With DFT-r2SCAN, we obtain for Al on Ti's site in RuTi in Pm-3m a Bader charge on Al of 1.87 e, a magnetic moment on the Al atom of 0.0 Bohr magnetons, a relaxation volume ΔV_rel of -2.2 Å^3, a shortest Al-Ru interatomic distance of 2.66 Å and a shortest Al-Ti interatomic distance of 3.02 Å.
With r2SCAN on r2SCAN+rVV10 geometries, we obtain for a surface Al atom (bonded to 6 Ni and 4 Al, and to Cl of the adsorbate; 0.1 Å above the adsorbate-free surface's top heavy atom; one of 2 alike) beside reacted SiCl4 (split into Cl3Si (on Al and Ni) and Cl (on Al and Ni)) on clean (110)-oriented NiAl surface (θ = 1.08 nm⁻²) (remark: other products may be lower) a ground-state q_Bader(Al) of 1.70 e and a Q_Bader of Al (final state, incl. core-hole charge) of 0.19 e.
With r2SCAN on r2SCAN+rVV10 geometries, we obtain for an Al atom (bonded to O and 2 C, and to 3 Ru of the surface) of intact adsorbed AlMe2(OiPr) on bare Ru(0001) (coverage 0.99 per nm²) (remark: at best metastable, as a reacted form is lower) a ground-state q_Bader(Al) of 2.29 e, a Q_Bader of Al (final state, incl. core-hole charge) of 1.95 e and an increase in the adsorbate's Bader electron population with the core hole (an overestimate of the charge transfer) of 1.10.
With DFT-r2SCAN, we obtain for aluminum diffusion by exchange with a vacancy in tantalum monocarbide in Fm3̄m (substitutional on the Ta site, paired with V_Ta) a Bader charge on Al in the most stable configuration of 2.48 e, a magnetic moment of Al in the lowest-energy state of 0.0 Bohr magnetons, a ΔV_rel (ground state) of -4.7 Å^3 and a closest Al-C contact in the lowest-energy structure of 2.11 Å.
With DFT-r2SCAN, we obtain for aluminum diffusion by exchange with a vacancy in titanium silicocarbide in P6₃/mmc (substitutional on the Si site, paired with V_Si) a Bader charge on Al in the most stable configuration of -0.26 e, a magnetic moment of Al in the lowest-energy state of 0.0 Bohr magnetons, a ΔV_rel (ground state) of 3.4 Å^3, a closest Al-Ti contact in the lowest-energy structure of 2.74 Å and a closest Al-Si contact in the lowest-energy structure of 2.94 Å.
Calculations on a surface Al atom (bonded to 6 Al, and to C of the adsorbate; 0.6 Å above the adsorbate-free surface's top heavy atom) beside reacted ZnEt2 (split into C2H5Zn (on Al) and C2H5 (on Al)) on bare Al(111) slab (θ = 0.91 nm⁻²) with r2SCAN on r2SCAN+rVV10 geometries (remark: other products may be lower) yield a ground-state q_Bader(Al) of 0.98 e and a Q_Bader of Al (final state, incl. core-hole charge) of -0.23 e.
With r2SCAN+rVV10, we obtain for one Al atom on free-standing monolayer 1H-MoS₂ with one S vacancy in the top face, under 4% biaxial tensile strain (at its adsorption site for approach from above) a Bader charge of Al of 1.28 e, a m_Hirshfeld(Al) of 0.09 Bohr magnetons, a total magnetic moment of 1 Bohr magnetons and a nearest-neighbor Al–Mo distance of 2.51 Å.
With r2SCAN+rVV10, we obtain for single Al atom on a suspended 1T-PtSe₂ monolayer containing a single Pt vacancy (at its adsorption site for approach from above) a Bader charge of Al of 1.20 e, a m_Hirshfeld(Al) of 0.01 Bohr magnetons, a total magnetic moment of 1 Bohr magnetons, a nearest-neighbor Al–Se distance of 2.45 Å and a nearest-neighbor Al–Pt distance of 2.81 Å.
With r2SCAN on r2SCAN+rVV10 geometries, we obtain for a surface Al atom (bonded to 3 O, and to N of the adsorbate; 0.4 Å above the adsorbate-free surface's top heavy atom) beside intact adsorbed benzotriazole on Al₂O₃(0001) (α phase, clean surface) (θ = 0.73 nm⁻²) a ground-state q_Bader(Al) of 2.48 e and a Q_Bader of Al (final state, incl. core-hole charge) of 2.95 e.
Calculations on Al on Ga's site next to interstitial N in wurtzite GaN in P63mc (charge -1, atom: Al with 5 N at 1.85 to 1.96 Å, part of the defect) with DFT-r2SCAN yield an Al Bader charge q (ground state) of 2.44 e.
With r2SCAN on r2SCAN+rVV10 geometries, we obtain for an Al atom (bonded to 2 C and Cl, and to O of the surface) of intact adsorbed AlMe2Cl on bare, unpassivated (1̄11) surface of the monoclinic polymorph of HfO₂ (θ = 0.76 nm⁻²) a ground-state q_Bader(Al) of 2.35 e, a Q_Bader of Al (final state, incl. core-hole charge) of 2.50 e and an increase in the adsorbate's Bader electron population with the core hole (an overestimate of the charge transfer) of 0.22.
Calculations on amorphous SiOCN with 11% H and one added Al atom (charge +1 e, most stable site in each amorphous cell, cell-averaged) with DFT-r2SCAN (remark: the glass is a bond-switching model) yield a Bader charge of Al of 2.38 e and a total magnetic moment of 0 Bohr magnetons.